compound & space group & system & functional & remark & result \\
\hline
amorphous oxide with a metal composition of In:Ga:Zn = 2:3:1 & - & O atom (neighbours Ga at 1.83 Å (which has 4 O), Ga at 1.84 Å (4 O), Zn at 2.35 Å (5 O), In at 2.37 Å (6 O)), quenched structure 1, no defects, broadening of 1 eV, energy axis shifted so the ZnO peak matches experiment & r²SCAN with a full core hole & not checked against measurements; a learned potential made the glass & peak cross-section of the O K-edge absorption (1st of 3 peaks) 1.10 Mb; peak cross-section of the O K-edge absorption (2nd of 3 peaks) 1.04 Mb; peak cross-section of the O K-edge absorption (3rd of 3 peaks) 0.65 Mb \\
L10 TiAl(101) / 7 atomic planes of N-terminated rock-salt TiN(111) / L10 TiAl(101) junction & - & layer sequence from the bottom, lattice-matched with 2:4:2 surface cells, maximum strain of 4%, close-packed rows unrotated, leads aligned with each other & r²SCAN & an idealized interface & interlayer spacing (between the TiN and the upper TiAl) 1.19 Å; shortest N-Al distance (between the TiN and the upper TiAl) 2.00 Å; shortest N-Ti distance (between the TiN and the upper TiAl) 2.05 Å; shortest Ti-Al distance (between the TiN and the upper TiAl) 2.96 Å; shortest Ti-Ti distance (between the TiN and the upper TiAl) 2.95 Å \\
a-Si:H (10% H, H12Si108 cell) & - & reaction Si-H + HCl → Si-Cl + H2 of one molecule with one Si-H bond, at one 1.5 Å bond picked as typical, with the attacked Si bonded to H at 1.50, Si at 2.33, Si at 2.35 and Si at 2.48 Å, and the leaving H to 1 Si, in the product & r²SCAN+rVV10 & a learned potential made the glass & distance from the attacked Si to the molecule's Cl 2.10 Å \\
alpha-cristobalite SiO2 (101) surface carrying 4.9 × 10¹⁴ single silanols/cm² & - & band of the C-H stretch of CH2 bonded to C and N (mixed with the antisymmetric C-H stretch of CH2 bonded to two C; the highest in wavenumber of 3 such; one mode per cell) at the reacting site after the step O-H* + SiMe3(NC4H8) → O-SiMe2(NC4H8)* + CH4, 1.6 nm² surface cell & GGA-PBEsol & the product may have lower forms & mean length of the stretching bonds 1.102 Å \\
gas-phase insertion pathway from B(CH3)3 + GeH2 to CH3B(CH3)GeH2CH3 & - & - & PW6B95-D3(BJ)//ωB97X-D3(BJ) & - & reaction enthalpy at 298 K -120.4 kJ/mol \\
non-crystalline In-Ga oxide of metal composition In:Ga = 1:5 & - & O atom (neighbours Ga at 1.87 Å (which has 5 O), Ga at 1.88 Å (4 O), Ga at 1.96 Å (4 O); 2.87 Å from the defect) at an O vacancy (charge +2; the missing O was bonded to 2 In and 2 Ga; nearest metals Ga at 2.0 Å, In at 2.4 Å, In at 3.0 Å, Ga at 3.1 Å and In at 3.3 Å), broadened by 1 eV, energy scale aligned to the experimental peak of ZnO & r²SCAN with a full core hole & such values missed their lab check; a learned potential made the glass; includes a lasting rearrangement of the glass & onset of the O K-edge absorption (where the cross-section reaches 0.25 Mb) 532.41 eV; centroid of the O K-edge absorption (over 528 to 548 eV) 538.77 eV; peak energy of the O K-edge absorption (1st of 3 peaks) 534.1 eV; peak energy of the O K-edge absorption (2nd of 3 peaks) 536.8 eV; peak energy of the O K-edge absorption (3rd of 3 peaks) 538.3 eV \\
the gas-phase ligand exchange PtHF5 + AlH3 → PtH2F4 + AlH2F & - & - & CCSD(T)//ωB97X-D3(BJ) & not checked against measurements; a large T1 diagnostic; a species has a lower, rearranged form; strong spin-orbit coupling is left out & reaction enthalpy at 298 K -700.2 kJ/mol \\
N replacing O near the interface of SiO2 on the polar Al0.25Ga0.75N surfaces & - & 1.2 Å from the N-face Al0.25Ga0.75N (000-1) interface (interface 2) into the amorphous SiO2, bonded to 2 Si & HISS & one site in one model; a metastable level in HSE06; includes a wider rearrangement of the stack; not converged with the cell's size; the same calculation in HSE06 missed its lab check & transition level above valence band of Al0.25Ga0.75N (+1/0) 3.19 eV \\
single W adatom on the Cu_0.75Pd_0.25 top layer of Cu(111) & - & - & r²SCAN+rVV10 & the added element's arrangement is assumed & distance to the nearest Cu atom (at its lowest site) 2.44 Å; height above the clean surface's outermost atom (at its lowest site) 1.80 Å; Bader charge (at its lowest site) 0.39 e; magnitude of its Hirshfeld spin moment (at its lowest site) 3.42 μB \\
bare (-111) surface of monoclinic ZrO2 & - & intact adsorbed ZnEt2, adsorption density 0.75 nm⁻² & r²SCAN on r²SCAN+rVV10 geometries & - & shift of the vacuum level by the adsorbate (relative to the adsorbate-free surface) -0.21 eV \\
baddeleyite-type HfO2 & - & barium substituting for hafnium (Ba_Hf), charge -1, spin 1/2, about C1 symmetry, nucleus: Hf with 7 O at 2.00 to 2.75 Å, 2.75 Å from the atom with the most spin & DD-PBE0 on HSE06 geometries & this charge is never the stable one; the isotropic part lacks core polarization & isotropic ¹⁷⁷Hf hyperfine coupling a -14.8 MHz; axial ¹⁷⁷Hf hyperfine coupling b (A∥ = a + 2b) 0.31 MHz \\
corundum (Al2O3) & - & lanthanum–carbon defect pair (La_Al–C_Al), C1-symmetric defect with net charge +2 & RPBE at r²SCAN's lattice & - & mean distance from C to 3 O neighbours (for the defect's C) 1.302 Å \\
Si- and Sn-codoped o-HfO2 (Pca2₁), Si at 6.25% and Sn at 6.25% of the cation sublattice & - & zero stress, one Hf28Si2Sn2O64 SQS supercell, coherent switching, oxygen moving across the cation planes, Pbcm pathway & r²SCAN+rVV10 & not checked against measurements; the polar phase is strongly distorted & switching barrier 176.7 meV per formula unit; energy of the reversed state relative to the start, with the dopants left in place 3.9 meV per formula unit; spontaneous polarization (half the charge switched along c) 88.4 μC/cm² \\
wurtzite ZnO doped with 8.33% Co on the cation sites & - & fully relaxed, single Zn44Co4O48 SQS & LDA & not checked against measurements & lattice constant a 3.184 Å; lattice constant c 5.151 Å \\
zinc-blende InP & F-43m & antisite indium on the phosphorus sublattice (In_P), charge -1, spin 1/2, about Cs symmetry, nucleus: In with 3 P at 2.58 Å and 1 In at 2.63 Å, 2.63 Å from the atom with the most spin & r²SCAN on HSE06 geometries & - & net spin on the atom (in its Voronoi cell) 0.003 electrons \\
MoH2(cyclo[CCHCHCHCH])Cp adsorbed on Mo/Si-terminated tetragonal MoSi2(110) & - & - & optB88-vdW//rev-vdW-DF2 & the same calculation in rev-vdW-DF2 missed its lab check; an adsorbate's ring lies on the surface, and has nearly left its metal & formation energy (against Mo(s), CH4(g) and H2(g)) 8.51 eV \\
Al(C2H5)2Cl* → Al(C2H5)2* + Cl* on η2-CuAl(001) (Al/Cu-terminated, axis convention b < c < a) & - & - & rev-vdW-DF2 & this method missed its lab check & activation barrier from the adsorbed reactant 0.63 eV; energy of the transition state relative to the gas-phase reactant -1.16 eV \\
amorphous HfO2/amorphous Al2O3 heterostructure & - & Hf atom (bonded to 7 O at 1.99 to 2.50 Å; 2.9 Å from the defect's centre; 1.0 Å into the amorphous HfO2 from the interface) at interstitial H (charge +1; 0.6 Å into the amorphous HfO2 from the interface) in a stack & HSE & one small model of the interface; includes a wider rearrangement of the stack & intrinsic-atomic-orbital (IAO) charge of Hf (ground state) 1.59 e \\
non-crystalline Ga-Zn oxide of metal composition Ga:Zn = 5:1 & - & O vacancy holding one H (charge 0; as H on metal; the missing O was bonded to 3 Ga; nearest metals Ga at 2.0 Å, Ga at 2.0 Å, Ga at 2.1 Å, Ga at 3.2 Å and Ga at 3.4 Å) & r²SCAN & not checked against measurements; a learned potential made the glass; it may ionize in a larger cell; this form is never the stable one in HSE06 & standard deviation of the whole ESR pattern from In, Ga and H hyperfine splittings 166.6 mT; standard deviation of the whole ESR pattern from In, Ga and H hyperfine splittings (without the nucleus that adds most) 15.6 mT; participation ratio of the spin (as a share of a cell of about 170 atoms) 0.023 \\
rutile TiO2(110) fluorinated to 5.2 bridging and 5.2 terminal F atoms nm⁻² & - & surface Ti atom (bonded to 4 O and 2 F, and to O of the adsorbate; 1.5 Å below the adsorbate-free surface's top heavy atom) beside intact adsorbed MeOH, adsorption density 0.87 nm⁻² & PBEsol ΔSCF on r²SCAN+rVV10 geometries & its lab check passed, but had no case like this; one of several forms of this termination; the surface is metastable, as it has a lower form; less sure, as electrons probably drifted into a level that the hole pulls down; less sure for a transition metal in a compound & core-level Ti 2p3/2 binding-energy shift (relative to the substrate's own line) 0.72 eV \\
amorphous oxide with a metal composition of In:Ga:Zn = 2:1:1 & - & In atom (bonded to 6 O at 2.08 to 2.28 Å), sample 8, generated by quenching, no defect introduced & HSE06 on r²SCAN geometries & such values missed their lab check, which had only other elements; a learned potential made the glass & quadrupole coupling C_Q of ¹¹⁵In 111 MHz \\
transition state for the gas-phase ligand-exchange reaction Mo(CH3)2F4 + Al(CH3)3 → Mo(CH3)3F3 + Al(CH3)2F & - & via the spin-singlet route & ωB97X-D3(BJ) & - & magnitude of the imaginary frequency 175 cm-1; total Hirshfeld charge on the first reactant's atoms 0.21 e \\
amorphous oxide with a metal composition of In:Ga:Zn = 3:2:1 & - & O atom (bonded to 2 In and 1 Ga; 3.05 Å from the defect) at an O vacancy (charge 0; the missing O was bonded to 3 In and 1 Ga; nearest metals In at 1.9 Å, In at 2.1 Å, In at 2.4 Å, Ga at 2.4 Å and Ga at 3.7 Å) & HSE06 on r²SCAN geometries & such values missed their lab check; a learned potential made the glass; it may ionize in a larger cell & quadrupole coupling C_Q of ¹⁷O 5.33 MHz \\
orthorhombic TiSi2 & Cmcm & gallium substituting for silicon (Ga_Si), lowest-energy inequivalent site, rich limits bounded by the elemental phases or spontaneous vacancy formation, competing compounds not considered & r²SCAN & not checked against measurements & solution energy (Ti-rich, Ga from bulk Ga) -0.74 eV; solution energy (Si-rich, Ga from bulk Ga) -0.03 eV \\
non-crystalline In-Ga oxide of metal composition In:Ga = 1:1 & - & O atom (bonded to 3 In; 3.39 Å from the defect) at interstitial H (charge -1; as a hydroxyl; nearest metals Ga at 2.3 Å, Ga at 2.6 Å, In at 2.6 Å, Ga at 2.7 Å and In at 2.7 Å) & r²SCAN & such values missed their lab check; a learned potential made the glass; metals trap two of the electrons, and in HSE06 such forms are almost never as stable as charge +1; includes a lasting rearrangement of the glass & quadrupole coupling C_Q of ¹⁷O 4.80 MHz; field-gradient asymmetry η 0.40 \\
the gas-phase protolysis Hf(N(CH3)2)4 + HCOOH → Hf(N(CH3)2)3(HCOO) + HN(CH3)2 & - & - & PBE0-D3(BJ)//ωB97X-D3(BJ) & the same calculation in ωB97M-V missed its lab check on transition metals' reaction enthalpies & reaction enthalpy at 298 K -100.1 kJ/mol \\
H elimination from adsorbed cyclo[CH(SiH3)CHCHCHCH] to adsorbed cyclo[CH(SiH2)CHCHCHCH] plus adsorbed H on the Si-terminated Mo5Si3(110) surface & - & - & rev-vdW-DF2 & this method missed its lab check; it probably has a faster way to split; no saddle was found on the path & energy of the proposed path's top above the adsorbed reactant 0.15 eV; energy of the proposed path's top relative to the gas-phase reactant -1.62 eV \\
3C-SiC & F-43m & P on Si's site next to a vacancy of Si, 3C polytype, charge -1, spin 1, about Cs symmetry, nucleus: C with 3 Si at 1.82 to 1.83 Å, with the most spin, mean of 2 alike & HSE & - & isotropic ¹³C hyperfine coupling a 66.9 MHz; axial ¹³C hyperfine coupling b (A∥ = a + 2b) 23.8 MHz; net spin on the atom (in its Voronoi cell) 0.546 electrons; net s spin on the atom (in its PAW sphere) 0.028 electrons; net p spin on the atom (in its PAW sphere) 0.275 electrons \\
non-crystalline In-Zn oxide of metal composition In:Zn = 1:2 & - & H atom (of a hydroxyl; nearest O at 0.986 and 1.68 Å; its O has Zn at 1.93 Å (which has 4 O), In at 2.27 Å (7 O), Zn at 2.36 Å (5 O)) at interstitial H (charge -1; as a hydroxyl; nearest metals Zn at 2.2 Å, Zn at 2.4 Å, Zn at 2.5 Å, In at 2.7 Å and In at 2.7 Å) & HSE06 on r²SCAN geometries & such values missed their lab check, which had only other elements; a learned potential made the glass; metals trap two of the electrons, and in HSE06 such forms are almost never as stable as charge +1; includes a lasting rearrangement of the glass & quadrupole coupling C_Q of ²H 0.221 MHz; field-gradient asymmetry η 0.03 \\
non-crystalline GeS2 & - & reaction Ge-S + HCl → Ge-Cl + H-S of one molecule with one Ge-S bond, at a typical Ge–S–Ge linkage of 82°, breaking bond 2.27 Å, target Ge bonded to 4 S, leaving S to 2 Ge & PBE0-D3(BJ) on r²SCAN+rVV10 geometries & a learned potential made the glass; a higher saddle may lie on the way & calculated gap of the cell at Γ (at the transition state) 3.07 eV \\
Ge(100)-(2×1), with one H on each dimer atom, after adsorbing 1.6 HF per nm² & - & 1.28 nm² cell & r²SCAN+rVV10 & a rebuilt layer, which a real surface needn't reach & number of broken back bonds in the cell 2 \\
first transition state in the aqueous cleavage of the Si-O bond of SiF3-OHf(OH)3 (a cluster model of a silicate of Hf) by acid hydrolysis with H3O⁺ & - & 3 further explicit waters, etchant at 1 mol/L, associative path; at this point: Si-O forms and H transfer & ωB97M-V/SMD//B3LYP-D4 & - & Si-O Wiberg bond order (bond to the leaving group) 0.76; intrinsic atomic orbital charge on the central Si 2.02 e; intrinsic atomic orbital charge on the leaving O -0.94 e; Si-O Wiberg bond order (forming bond) 0.42 \\